Calculations on Fe2Co2Ni3Pt (Fmmm) with DFT (PBEsol) yield an energy of mixing from FeCoNi2 and FeCoPt2 in the P4/mmm structure of 5.396 meV/atom, a Poisson's ratio (Hill average) of 0.280, a longitudinal speed of sound in a polycrystal of 5.951 km/s, a transverse speed of sound in a polycrystal of 3.288 km/s and an elastic Debye temperature of 485.8 K.